DFT results

| Crystal | Symmetry | System | Functional | Substitutional energy [eV] |
|---|---|---|---|---|
| monoclinic Pt3Zn3Al2 | Pm | silicon substituting for aluminum (Si_Al) (12-fold site), 1 in 8 | DFT (r2SCAN) | 1.13 |